| formula | symmetry | system | theory | remark | result |
|---|---|---|---|---|---|
| amorphous SiO₂ with a surface OH density of 4.1 nm⁻² | - | N atom (in C6H16N2Zr; bonded to 2 C and Zr; one of 2 alike) of the adsorbed product of the step O-H* + O-Zr(NEtMe)3* → (O)2Zr(NEtMe)2* + HNEtMe (earlier: Zr(NEtMe)4 binds at O-H and loses NEtMe as HNEtMe), coverage = 0.69/nm2 | r2SCAN ΔSCF on r2SCAN+rVV10 geometries | its lab check passed, but had no case like this; one small patch, and a learned potential made the glass; the surface is metastable, as it has a lower form; the product may have lower forms | BE(N 1s) relative to E_vac of the surface prior to adsorption (single-line experimental calibration) 403.27 eV |
| an O vacancy near the interface of orthorhombic HfO2(100) on amorphous SiO2 | - | 1.8 Å into the orthorhombic HfO2 from interface 1, total charge 0, reaction: the O vacancy + H2 → 2 H on its cations | RPBE | one path at one site in one model; an end point may not be fully relaxed; more than one step, with one saddle converged; not checked against measurements | TS energy referenced to the separated reactants, neutral site and gas-phase H₂ 0.86 eV |
| F_O in amorphous In-Ga-Zn-O (In:Ga:Zn = 3:1:2) | - | fourfold oxygen site, In–O bonds of 2.08, 2.16, 2.20 and 2.28 Å before substitution, εF at the CBM, ½F₂ and ½O₂ as references | HSE06 (relaxed in HSE06) | a learned potential made the glass; not checked against measurements; one site in one model | formation energy in charge state +1 -0.72 eV |
| amorphous Ga-Zn-O with Ga:Zn = 1:2 | - | O atom (neighbours Ga at 1.88 Å (which has 4 O), Zn at 1.98 Å (4 O), Zn at 2.00 Å (4 O), Zn at 2.04 Å (4 O)), defect-free, melt-quenched sample 6, broadened by 1 eV, energy scale aligned to the experimental peak of ZnO | r2SCAN with half a core hole | such values missed their lab check; a learned potential made the glass | O K-edge absorption onset at a cross section of 0.25 Mb 533.05 eV; center of gravity of the O K-edge absorption from 528 to 548 eV 538.88 eV; O K-edge XAS peak position (1st of 2 peaks) 537.2 eV; absorption peak position E_peak at the O K edge (peak 2 of 2) 546.5 eV |
| amorphous mixed oxide of indium, gallium and zinc in the atomic proportions 1:3:6 | - | Ga atom (bonded to 4 O; 3.98 Å from the defect) at an O vacancy holding one H (charge +1; as H on metal; the missing O was bonded to 1 Ga and 3 Zn; nearest metals Zn at 1.6 Å, Ga at 2.3 Å, Zn at 2.5 Å, Ga at 3.0 Å and Zn at 3.2 Å) | HSE06 on r2SCAN geometries | such values missed their lab check; a learned potential made the glass | gallium-71 quadrupolar coupling C_Q -12.7 MHz |
| B1 magnesia | - | boron–aluminum defect pair (BMg–AlMg), charge +1, spin 1/2, about Cs symmetry, nucleus: B with 3 O at 1.53 Å and 3 Mg at 2.53 Å, part of the defect and with the most spin | HSE06 | in a test radical the isotropic part was over 25% off the all-electron value | isotropic ¹¹B hyperfine coupling constant 656 MHz; b(¹¹B) (A∥ = a + 2b) 38.2 MHz |
| otherwise hydrogen-covered germanium (110) face | - | band of the bend of GeH bonded to three Ge (4 modes per cell) at the reacting site after the step SiH3CH3(g) → SiH2CH3* + H* (at two bonded surface atoms (bare Ge and bare Ge)), simulation cell of 1.4 nm² | r2SCAN+rVV10 | not checked against measurements; the product may have lower forms | infrared band strength per cell for out-of-plane polarisation 2.9 km/mol |
| clean TiN(111), Ti-terminated | - | etch step HBr(g) → Br (on 3 Ti) + H (on 3 Ti) (HBr breaking its H-Br bond), cell area 0.93 nm² | r2SCAN+rVV10 | its electronic state is in doubt; r2SCAN+rVV10's magnetism here may be an artefact | zero-point energy correction to the reaction energy, from separated reactants to product 0.07 eV |
| amorphous In-Zn oxide (In:Zn = 1:1) | - | In atom (with a share of the trapped electrons; neighbours O at 2.12, 2.23, 2.36 and 2.39 Å; nearest metal Zn at 2.63 Å; 1.79 Å from the defect) at an O vacancy with one H 4.1 Å away (charge -1; as H on metal; the missing O was bonded to 2 In and 2 Zn; the metals nearest to the vacant site are Zn at 1.6 Å, In at 1.8 Å, In at 2.5 Å, In at 3.1 Å and Zn at 3.3 Å) | LAK ΔSCF on r2SCAN geometries | not checked against measurements; a learned potential made the glass; metals trap two of the electrons, and in HSE06 such forms are almost never as stable as charge +1; without the cell's charged background, about 0.2 eV higher per unit of positive charge | In 3d BE shift vs. mean In BE of the defect-free film -0.07 eV |
| the reaction HF* → F* + H* on Al/Ru-terminated RuAl(110) | - | - | rev-vdW-DF2 | - | breaking F-H bond distance at the TS 1.11 Å; magnitude of the imaginary frequency at the transition state in the rigid-slab approximation 411 cm-1; net Bader charge on the adsorbate in the activated complex -0.38 e; zero-point vibrational energy correction to the forward reaction barrier -0.11 eV |
| amorphous Ga-Zn-O with Ga:Zn = 5:1 | - | Ga atom (with a share of the trapped electrons; neighbours O at 1.85, 1.87 and 1.89 Å; nearest metal Ga at 2.39 Å; 3.36 Å from the defect) at interstitial H (charge -1; as a hydroxyl; nearest metals Ga at 2.3 Å, Ga at 2.5 Å, Ga at 2.6 Å, Zn at 2.7 Å and Ga at 2.9 Å) | r2SCAN ΔSCF | not checked against measurements; a learned potential made the glass; metals trap two of the electrons; without the cell's charged background, about 0.2 eV higher per unit of positive charge | Ga 2p BE shift vs. mean Ga BE of the defect-free film -0.40 eV |
| aqueous-phase [Au(CH₃N₅)(OH)₂(H₂O)]+ | - | square planar, singlet, ligand bound by 1 ring N, protonated at ring N; ligand, in any protonation state: 5-aminotetrazolate | ωB97M-V/SMD//B3LYP-D4 with 12 explicit outer waters | - | summed IAO partial charge of the outer waters 0.33 e |
| gas-phase ligand exchange between SiH₃Br and AlH₃ to form SiH₄ and AlH₂Br | - | - | r2SCAN-D4//ωB97X-D3(BJ) | not checked against measurements | reaction enthalpy ΔHr (298 K) -81.3 kJ/mol |
| surface reaction CH₃CH₂CH₂CH₂_ads → CH₃CH₂CHCH₂_ads + H_ads on single-crystal Ir(100) | - | - | harmonic transition-state theory on RPBE//rev-vdW-DF2 | - | 200 °C forward rate constant, log10(k/s⁻¹) 10.2; 300 °C forward rate constant, log10(k/s⁻¹) 10.7; 400 °C forward rate constant, log10(k/s⁻¹) 11.0; common logarithm of the rate constant of the back reaction in s⁻¹ per site, at 300 °C and unit coverages 6.7 |
| aqueous oxidation of the Si-H bond of Si-H at a corner of a ten-atom cage cut from silicon and capped with H, as on a (111) face (a cluster model of silicon) by peracetic acid with HF | - | 3 more explicit waters, c(etchant) = 1 mol/L, etchant preassembled, oxidation in one step | LC-ωPBE-D3(BJ)/SMD//B3LYP-D4 | this method missed its lab check | Δ‡G at 25 °C (greatest increase from the reactants or any preceding local minimum) 153.6 kJ/mol; base-10 logarithm of the per-bond Eyring rate in s⁻¹ at 25 °C and a pre-associated etchant concentration of 1 mol L⁻¹ -14.1 |
| MFM capacitor at V = 0 (film: Pca21 Hf₀.₅Zr₀.₅O₂ (001), both electrodes: TaN (111) with Ta termination) | - | t = 8 cation layers, ordered alloy, B1 TaN strain-matched to the film, abrupt monodomain model, P = 0 for cubic fluorite, 1/2 excess N per outermost cation at the top interface, P pointing from top to bottom | LDA on r2SCAN+rVV10 geometries | not checked against measurements; an electrode reconstructed | out-of-plane internal field E_int in the film (positive if parallel to the polarization) 4.0 MV/cm |
| BH2F adsorbed on Rh(100) | - | - | detailed balance with unit sticking on rev-vdW-DF2 | this method missed its lab check on binding energies; some starts fell apart, so it may be short-lived | base-10 logarithm of the desorption rate constant in s⁻¹ at 200 °C 12.9; base-10 logarithm of the desorption rate constant in s⁻¹ at 300 °C 12.9; base-10 logarithm of the desorption rate constant in s⁻¹ at 400 °C 12.8 |
| reaction Al(N(CH3)2)(MeCp)* → Al(MeCp)* + N(CH3)2* on Al-terminated D023-ZrAl3(110) | - | - | rev-vdW-DF2 | this method puts whole depositions too far uphill | reaction energy for separately adsorbed reactants and products -0.13 eV |
| near-interface Ge dangling bond (back bonds: 2 Ge, 1 O) in Al₂O₃ on Ge(001) | - | 0.9 Å into the Ge from interface 1, the upper (001) face of Ge against Al2O3, total charge 0, reaction: Ge-H → bare Ge + H in a nearby bond | HSE06 + transition-state theory with a kT/h prefactor | one path at one site in one model; the bonds that change differ from those named; not checked against measurements | log₁₀ of the forward reaction rate (s⁻¹) including zero-point energy at 125 °C -12.7; log₁₀ of the forward reaction rate (s⁻¹) including zero-point energy at 400 °C -2.0; zero-point-corrected log10 of the reverse reaction rate in s⁻¹ at 125 °C -5.7; zero-point-corrected log10 of the reverse reaction rate in s⁻¹ at 400 °C 2.1 |
| In substituted at the Ta position in non-crystalline TaC | - | averaged over sites | RPBE on r2SCAN geometries | not checked against measurements; a learned potential made the glass | substitutional defect formation energy (bulk In and bulk Ta reservoirs) 3.51 eV |
| niobium disilicide | #180 | substitutional molybdenum impurity at the silicon site (MoSi) | PBEsol on r2SCAN geometries | not checked against measurements | solution energy of Mo relative to bulk Mo and bulk Si 2.62 eV |
| adsorbate-free W₂N(001) (tetragonal, β-Mo₂N prototype) | - | ordered monolayer of the carboxylic acid C5H10O2 (R-COOH → RCOO* + ½ H2, R = butyl), 3.64 × 10¹⁴ molecules/cm², 2 per cell | optB88-vdW on rev-vdW-DF2 geometries | not checked against measurements; the uncoated surface has a lower, rebuilt form | monolayer formation energy per molecule from the uncoated substrate and the vapor (negative values favorable) -3.35 eV |
| the reaction AlH(CH3)2* → Al(CH3)2* + H* on Al/Rh-terminated RhAl(110) precovered with 15.8 Rh per nm² | - | 1.01 nm² cell | optB88-vdW//rev-vdW-DF2 | this method puts whole depositions too far uphill; a bond is so stretched that an adsorbate may be little more than its pieces; a pose with a barely broken bond is lower; an adsorbed state may be short-lived; it may split as it lands | reaction energy for separately adsorbed reactants and products 0.14 eV |
| monoclinic zirconium oxide | - | nitrogen–gallium defect pair (NO–GaZr), charge +1, spin 1/2, on the O site with 3 Zr at a mean 2.09 Å, about C1 symmetry, nucleus: Zr with 6 O at 2.03 to 2.30 Å and 1 N at 2.23 Å, 2.23 Å from the atom with the most spin | r2SCAN on HSE06 geometries | this charge is never the stable one; the isotropic part is numerically unsure by about 3 MHz; the isotropic part lacks core polarization; in a test radical the isotropic part was over 25% off the all-electron value | isotropic ⁹¹Zr HFCC 7.99 MHz |